Formula, Space group, System, Theory, Remark, Result, experiment
TiZrGe, Ima2, -, GGA-PBEsol, -, aggregate compressional wave velocity V_P 6.151 km/s; aggregate shear-wave velocity V_S 3.667 km/s; Debye temperature from elastic constants 463.8 K, -
SrMgSe2, R-3m, -, PET-OMat-S (machine-learned potential), without LO-TO splitting, maximum zone-center phonon frequency (no LO-TO splitting) 246 cm⁻¹, -
Cd4HgSeTe4, I-4, +1.2% uniaxial strain along [110], r2SCAN0+SOC, -, computed bandgap energy 1.8 eV, -
ZnY3N, Pmmm, -, optPBE-vdW, -, N(E) within ~0.2 eV of E_F 0.739 states/eV per atom, -
TiPS, Immm, -, HISS+SOC, -, computed bandgap energy 0.0 eV, -
Hf4PtPd, P4/mmm, -, PET-MAD-S 1.6 (machine-learned potential), -, cell volume per atom 19 Å³/atom, -
Al4Se3S3, P1, -, GGA-PBEsol, -, ε_s 10, -
Y2C3N6, C2/m, -4.5% isotropic strain within the (001) plane, r2SCAN meta-GGA, -, elastic strain energy 30.61 meV per atom; average in-plane stress (tensile positive) -9.197 GPa, -
VW, Fd-3m, -, PET-OMAD-S (machine-learned potential), -, lowest Γ-point phonon frequency excluding acoustic modes (imaginary reported as negative) 181.7 cm⁻¹, -
MgCd3Zn2Se6, P3m1, +2.4% isotropic strain within the (11-20) plane, GGA-PBEsol, -, lowest Γ-point phonon frequency excluding acoustic modes (imaginary reported as negative) 22.63 cm⁻¹, -
ZrTiZn4, F-43m, -, HSE06 hybrid DFT, -, cell volume per atom 16 Å³/atom, -
cubic perovskite SrFeO3, Pm-3m, +3% uniaxial strain along [001], r2SCAN+rVV10, -, N(E) within ~0.2 eV of E_F 0.163 states/eV per atom; spin polarisation in the vicinity of the Fermi level 18.34 %; highest spin magnetic moment among all atomic sites 3.376 Bohr magnetons; elastic strain energy 5.662 meV per atom; uniaxial stress (tension positive) 5.620 GPa, "unstrained SrFeO3 (cubic perovskite, Pm-3m): ordered moment = 2.7 μB (for Fe, spiral order, near-stoichiometric oxygen)"
Gd2In, P6_3/mmc, -, PBEsol+SOC, -, net magnetic moment μ 5.0 Bohr magnetons per atom, -
AgAl3As2Te2, P-4m2, -, r2SCAN meta-GGA, -, elastic modulus C13 46.64 GPa; elastic modulus C33 87.41 GPa; elastic modulus C44 28.25 GPa; VRH Poisson's ratio 0.311; aggregate compressional wave velocity V_P 4.520 km/s; aggregate shear-wave velocity V_S 2.369 km/s, -
fluorite-type PtSn2, -, +2% isotropic strain within the (111) plane, r2SCAN meta-GGA, -, a 6.525 Å; ρ 10.35 g/cm^3; average nearest-neighbor distance ⟨d_NN⟩ 2.773 Å; distance from platinum to the closest atom in its first coordination shell 2.773 Å; distance from platinum to the furthest atom in its first coordination sphere 2.843 Å; out-of-plane strain ε_⊥ for the (111) orientation -2.156 %, "unstrained PtSn2 (fluorite type, Fm-3m): a = 6.425 Å"
Y2SbSe, P4/mmm, -, MACE-MPA-0 (machine-learned potential), -, formation energy from the elements -1.5 eV/atom, -